Task: estimate the transition-state theory with Eckart tunneling on ωB97M-V//ωB97X-D3(BJ) result for the gas-phase silylation Sc(Me-amd)Cp2 + SiH4 → Sc(SiH3)Cp2 + HMe-amd (HMe-amd: N,N'-dimethylacetamidine, Me-amd: N,N'-dimethylacetamidinate) (remark: not checked against measurements).
Answer: log10 of the rate constant in cm³ molecule⁻¹ s⁻¹ (100 °C, high-pressure limit) -32.8, log10 of the rate constant in cm³ molecule⁻¹ s⁻¹ (200 °C, high-pressure limit) -28.8, log10 of the rate constant in cm³ molecule⁻¹ s⁻¹ (300 °C, high-pressure limit) -26.2 and log10 of the rate constant in cm³ molecule⁻¹ s⁻¹ (400 °C, high-pressure limit) -24.3

Q: What does DFT (r2SCAN) give for Al on Zn's site next to Na on Zn's site in zinc-blende ZnS (F-43m) (in its lowest form at each charge) (remark: not checked against measurements)?
A: The relaxation volume (charge 0) is 12.6 Å³, the slope of the formation energy with tensile biaxial strain in the (001) plane (charge 0, minimum over orientations) is -58 meV/%, the slope of the formation energy with tensile biaxial strain in the (001) plane (charge 0, maximum over orientations) is -46 meV/%, the slope of the formation energy with tensile strain under uniaxial stress along [110] (charge 0, minimum over orientations) is -34 meV/% and the slope of the formation energy with tensile strain under uniaxial stress along [110] (charge 0, maximum over orientations) is -22 meV/%.